DFT results

| compound | space group | case | method | remark | mean electron mass [m_e] |
|---|---|---|---|---|---|
| rhombohedral ScYO<sub>3</sub> | R3c, #161 | - | r²SCAN | doubtful | 1.28 |
| monoclinic ordered WSe<sub>0.25</sub>S<sub>1.75</sub> | Cm, #8 | -1.2% biaxial strain parallel to (100) | PBE+D3(BJ) | doubtful | 0.46 |
| Ba2YNbO6 | Fm-3m | +2% biaxial strain in the (111) plane, other dimensions held | rev-vdW-DF2 | doubtful: the result may have an error that comes from the set-up or the analysis | 0.67 |
| tetragonal Pb<sub>2</sub>TiSiO<sub>6</sub> | P4/mmm, #123 | - | vdW-DF-C09 | doubtful | 0.60 |
| zinc-blende Si<sub>0.5</sub>Ge<sub>0.5</sub> | F-43m, #216 | - | WC | - | 0.26 |
| HfSn<sub>3</sub>S<sub>8</sub> | - | sheet | r²SCAN | - | 0.34 |
| In2SeS | P63mc | - | PBE+D3(BJ) | - | 0.11 |
| orthorhombic SnC<sub>2</sub>O<sub>6</sub> | C222, #21 | - | GGA-PBEsol | - | 0.65 |
| orthorhombic HfZrGe<sub>2</sub>O<sub>8</sub> | C222, #21 | - | r²SCAN | - | 0.55 |
| cubic ordered NaBr<sub>0.75</sub>Cl<sub>0.25</sub> | Pm-3m, #221 | +2% biaxial strain in (001), no Poisson relaxation | DFT-LDA | - | 0.31 |
| ZrTiSeS<sub>3</sub>O<sub>2</sub> | - | sheet | DFT-LDA | - | 0.54 |
| orthorhombic Sc<sub>2</sub>NBr<sub>3</sub> | Ibam, #72 | under an applied pressure of 3 GPa | WC | - | 1.56 |